{"compound": "hexagonal intermetallic PtZn", "space_group": "P6_3/mmc", "system": "in the unit cell of PtSn", "method": "DFT-PBEsol", "mean nearest-neighbour distance [Å]": 2.731, "average nearest-neighbor distance at the 6-coordinate Zn site [Å]": 2.743}
{"compound": "α-WSi2", "system": "(001) in-plane biaxial strain of +2%, no out-of-plane cell relaxation", "method": "DFT-PBE", "density of states within about 0.2 eV of the Fermi energy [states/eV per atom]": 0.093, "strain energy Es [meV/atom]": 16.64, "mean in-plane normal stress in the tension-positive convention [GPa]": 9.671}